First-principles data

Crystal & Space group & Case & Functional & Average volume per atom [Å³ per atom] \\
\hline
Ge$_{2}$SiC & Cm & +4.5% uniaxial strain along [001] & DFT-PBEsol & 16.3 \\